- a free-standing (010) film of 6 cation layers cut from antipolar orthorhombic (Pbca) Hf0.5Zr0.5O2, indexed on a 10.0 × 5.2 × 5.1 Å cell, Hf and Zr in alternate planes, at +3% biaxial strain, bare: r2SCAN+rVV10 (remark: not checked against measurements; it may have no barrier to the lower form; only metastable; the k-mesh can miss a band edge) electron affinity (from the bulk band edge, face with the higher vacuum level) 4.52 eV, electron affinity (from the bulk band edge, face with the lower vacuum level) 4.11 eV
- free-standing (101) slab of polar orthorhombic (Pca21) ZrO2 with 8 cation layers, polar axis: c, positive face: 1 × (O → N) per cell, negative face: 1 × (O → F) per cell, cell area: 37 Å²: HSE06 on r2SCAN+rVV10 geometries (remark: not checked against measurements; the k-mesh can miss a band edge) electron affinity (from the bulk band edge, polarization's positive face) 1.71 eV, electron affinity (from the bulk band edge, polarization's negative face) 2.61 eV
- a free-standing (111) film of 3 cation layers cut from polar orthorhombic (Pca21) HfO2, polar axis c, with 1 × (F⁻ added on the positive face and O replaced by F on the negative face) per 45 Å² cell: r2SCAN+rVV10 (remark: not checked against measurements; the k-mesh can miss a band edge) electron affinity (from the bulk band edge, polarization's positive face) 2.94 eV, electron affinity (from the bulk band edge, polarization's negative face) 2.39 eV